Calculated properties

| crystal | space group | theory | mean distance from Na to its 6 nearest neighbours [Å] |
|---|---|---|---|
| Na$_2$LiBiO$_4$ | Fmmm | DFT (r2SCAN) | 2.381 |